Simulation summary

According to r2SCAN+rVV10, an N atom (bonded to N, and to 3 Al of the surface) of intact adsorbed N2O on adsorbate-free Al (111) facet (θ = 0.91 nm⁻²) (remark: at best metastable, as a reacted form is lower) has a nitrogen–nitrogen bond length of 1.34 Å, a closest N–Al contact distance to the surface of 1.95 Å, a longest N–Al(surf) bond length of 2.02 Å and a height h above the top non-H atom of the adsorbate-free slab of 1.1 Å.
According to r2SCAN+rVV10, an N atom (in N2O; bonded to N, and to C of the surface) of reacted N2O (turned into CH3N2O (with CH3 from the slab, on Si)) on (111)-oriented silicon with its outermost atoms capped 1:1 by CH3 (θ = 0.87 nm⁻²) (remark: other products may be lower) has a nitrogen–nitrogen bond length of 1.22 Å, a d(N–C_surf) of 1.46 Å and a height h above the top non-H atom of the adsorbate-free slab of 1.7 Å.
According to r2SCAN meta-GGA, a complex of N substituting for O and N substituting for O in cubic yttrium oxide in Ia-3, no. 206 (q = +4, point group C1) has a bond length r(N–N) in the defect center of 1.124 Å and a net integrated spin magnetization of 0 Bohr magnetons.
According to PBEsol at r2SCAN's lattice, a complex of a N self-interstitial and Sc substituting for Al in w-aluminum nitride (q = +2, point group C1, approximately Cs) has a bond length r(N–N) in the defect center of 1.201 Å.